Simulation summary

InGaZnO4 (IGZO) (#10), (Al(Zn) + V(Zn)) complex, Ga and Zn ordered in rows, charge 0, spin 1/2, about C1 symmetry, nucleus: Zn with 4 O at 1.97 to 2.00 Å, 2.0 Å from the atom with the most spin by hybrid DFT (HSE06) (remark: this charge is never the stable one; the isotropic part lacks core polarization) → principal ⁶⁷Zn hyperfine value (smallest in size) -14.1 MHz, principal ⁶⁷Zn hyperfine value (middle in size) -14.4 MHz, principal ⁶⁷Zn hyperfine value (largest in size) -17.4 MHz
AlN (aluminum nitride) (#186), ordered Si-for-N substitution (1 per 8 N sites), WZ structure, P3m1 Al8N7Si cell, charge state q = 0, tension ∥ [0001], other σij = 0 by DFT (r2SCAN) (remark: run without spin, though a magnetic state lies lower at the highest stress) → transverse strain (along [2-1-10], at 10.4% tensile strain) -1.6 %, transverse strain (along [2-1-10], at 10.7% tensile strain) -1.6 %, transverse strain (along [2-1-10], at 11% tensile strain) -1.6 %
the gas-phase reaction HCl + cyclo[CH2SiH2CH2SiH2] → CH3SiH2CH2SiH2Cl, second reactant: a molecular model of a carbosilane ring of two Si; surface modeled: a low-k organosilicate by transition-state theory with Eckart tunneling on CCSD(T)//ωB97X-D3(BJ) (remark: not checked against measurements) → log10 of the rate constant in cm³ molecule⁻¹ s⁻¹ (100 °C, high-pressure limit) -30.2, log10 of the rate constant in cm³ molecule⁻¹ s⁻¹ (200 °C, high-pressure limit) -26.5, log10 of the rate constant in cm³ molecule⁻¹ s⁻¹ (300 °C, high-pressure limit) -24.0, log10 of the rate constant in cm³ molecule⁻¹ s⁻¹ (400 °C, high-pressure limit) -22.3
Pt(111)/Pca2_1-HfO2(111)/Pt(111) junction in short circuit, tFE = 6 cation layers, Pt (fcc) strained to the FE, abrupt interfaces, single domain, P referenced to Fm-3m fluorite by r2SCAN+rVV10 (remark: not checked against measurements) → mean out-of-plane polar cation-anion offset in the bulk 0.17 Å